{"compound": "gaseous Hg2I4 in the saturated vapor over solid HgI2", "system": "layered structure, space group P42/nmc, 2 formula units per primitive cell", "method": "PBE0-D4//rev-vdW-DF2", "remark": "the same calculation in rev-vdW-DF2 missed its lab check on differences between like compounds; melting and decomposition are ignored; the volume may be wrong, to judge by measurements", "mole fraction (at the temperature where the vapor pressure is 1 Torr)": 3.3e-05}
{"compound": "gaseous AlC6H16N in the saturated vapor over solid Al2(NiPr2)2H4", "system": "molecular crystal, space group C2/c, 2 formula units per primitive cell", "method": "PBE0-D4//rev-vdW-DF2", "remark": "the same calculation in rev-vdW-DF2 missed its lab check on differences between like compounds; melting and decomposition are ignored; this method overstates metal-organics' vapor pressures, on average over tenfold", "mole fraction (at the temperature where the vapor pressure is 1 Torr)": 5.1e-07}
{"compound": "gaseous Cd2(C12H28NP2Se2)2(Me)2 in the saturated vapor over solid Cd2(C12H28NP2Se2)2(Me)2 (C12H28NP2Se2 has SMILES CC(C)P(=[Se])(N=P([Se-])(C(C)C)C(C)C)C(C)C)", "system": "molecular crystal, space group P-1, 1 formula unit per primitive cell", "method": "rev-vdW-DF2", "remark": "this method missed its lab check on differences between like compounds; melting and decomposition are ignored; this method overstates metal-organics' vapor pressures, on average over tenfold; this functional's sublimation energies depend on the pseudopotentials", "mole fraction (at the temperature where the vapor pressure is 1 Torr)": 2e-08}